## RhO2 in P42/mnm
r2SCAN results
density ρ: 7.18 g/cm^3
crystal binding energy relative to isolated atoms: 4.66 eV per atom
total DOS at the Fermi energy: 0.44 per eV per atom
measured: density 7.2 g/cm³

## orthorhombic AlAsO₄ in #65
r2SCAN results
density ρ: 5.13 g/cm^3
decomposition energy (negative if stable): 10 meV/atom
crystal binding energy relative to isolated atoms: 5.14 eV per atom
measured: AlAsO4 (alarsite, P3121): density 3.32 g/cm³

## O3-NaCrO2 in R-3m
r²SCAN+U results
density ρ: 4.37 g/cm^3

## tetragonal Sr₂PbHf₂O₇ in #139
r2SCAN results
density ρ: 7.97 g/cm^3
decomposition energy (negative if stable): 109 meV/atom
crystal binding energy relative to isolated atoms: 6.40 eV per atom